Computed values

Within r2SCAN-D4//ωB97X-D3(BJ), the gas-phase ion-pair formation e⁻ + PtCl2(tmeda) → PtCl(tmeda)⁺ + Cl⁻ + e⁻ (tmeda: tetramethylethylenediamine) (remark: not checked against measurements) is found to have a thermodynamic energy threshold E_thr at 0 K of 6.34 eV.
the gas-phase dissociative electron attachment e⁻ + NbCl5(NMe3) → NbCl4(NMe3) + Cl⁻ was studied in PBE0-D3(BJ)//ωB97X-D3(BJ) (remark: not checked against measurements), where its thermodynamic energy threshold E_thr at 0 K equals -0.80 eV.
the gas-phase dissociative ionization e⁻ + Sc(NMe2)2(OH) → Sc(NMe2)(OH)⁺ + NMe2 + 2 e⁻ was studied in B2GP-PLYP-D3(BJ)//ωB97X-D3(BJ) (remark: not checked against measurements), where its thermodynamic energy threshold E_thr at 0 K equals 9.35 eV.
the gas-phase ion-pair formation e⁻ + Mg(NMe2)2 → Mg(NMe2)⁻ + NMe2⁺ (rearranged) + e⁻ was studied in B2GP-PLYP-D3(BJ)//ωB97X-D3(BJ) (remark: not checked against measurements), where its thermodynamic energy threshold E_thr at 0 K equals 7.49 eV.
Within PBE0-D3(BJ)//ωB97X-D3(BJ), the gas-phase dissociative ionization e⁻ + AlCl2(hmds) → AlCl(hmds) + Cl⁺ + 2 e⁻ (hmds: bis(trimethylsilyl)amido) (remark: not checked against measurements) is found to have a thermodynamic energy threshold E_thr at 0 K of 18.02 eV.
the gas-phase dissociative electron attachment e⁻ + La(NMe2)2(OH) → La(NMe2)(OH) + NMe2⁻ was studied in PBE0-D3(BJ)//ωB97X-D3(BJ) (remark: not checked against measurements), where its thermodynamic energy threshold E_thr at 0 K equals 2.80 eV.
Within CCSD(T)//ωB97X-D3(BJ), the gas-phase ion-pair formation e⁻ + WCl5(NH2) → WCl5⁻ + NH2⁺ + e⁻ (remark: not checked against measurements; a large triples correction) is found to have a thermodynamic energy threshold E_thr at 0 K of 10.02 eV.
Within r2SCAN-D4//ωB97X-D3(BJ), the gas-phase dissociative ionization e⁻ + Cr(CO)4(N2) → Cr(CO)4⁺ + N2 + 2 e⁻ (remark: a ground state's spin is unsure) is found to have a thermodynamic energy threshold E_thr at 0 K of 8.75 eV.
Within r2SCAN-D4//ωB97X-D3(BJ), the gas-phase dissociative electron attachment e⁻ + Cu(acac)(PMe3) → Cu(PMe3)⁻ (as loosely held pieces) + acac (acac: acetylacetonato) (remark: not checked against measurements) is found to have a thermodynamic energy threshold E_thr at 0 K of 4.02 eV.
the gas-phase ion-pair formation e⁻ + PdCl2(cod) → PdCl(cod)⁺ + Cl⁻ + e⁻ (cod: 1,5-cyclooctadiene) was studied in r2SCAN-D4//ωB97X-D3(BJ) (remark: not checked against measurements), where its thermodynamic energy threshold E_thr at 0 K equals 6.44 eV.
Within PBE0-D3(BJ)//ωB97X-D3(BJ), the gas-phase dissociative ionization e⁻ + Si(GeH3)(NMe2)3 → Si(GeH3)(NMe2)2 + NMe2⁺ (rearranged) + 2 e⁻ (remark: not checked against measurements) is found to have a thermodynamic energy threshold E_thr at 0 K of 9.65 eV.
Within CCSD(T)//ωB97X-D3(BJ), the gas-phase dissociative ionization e⁻ + MgPhCl → MgPh + Cl⁺ + 2 e⁻ (remark: not checked against measurements) is found to have a thermodynamic energy threshold E_thr at 0 K of 17.78 eV.